With TASK on r²SCAN+rVV10 geometries, we obtain for HfS₂:As (space group P-3m1) with As substituting 5.56% of S, [As_S] = 1.7×10²¹ cm⁻³ (bulk layered material, ordered neutral dopants, lattice constants fixed at pristine r2SCAN+rVV10 values, SOC neglected) (remark: not checked against measurements; its carriers are neither clearly free nor bound; the valence band edge is ill-defined) a theoretical mean energy of the minority-spin As p level in the gap above the valence band edge of 0.24 eV, a theoretical minority-spin As p in-gap band minimum relative to the VBM of -0.20 eV, a theoretical top of the minority-spin As p impurity band in the band gap, measured from the valence band maximum of 0.87 eV, a filling of the minority-spin As p level in the gap of 68 % and a share on As of the minority-spin As p level in the gap of 34 %.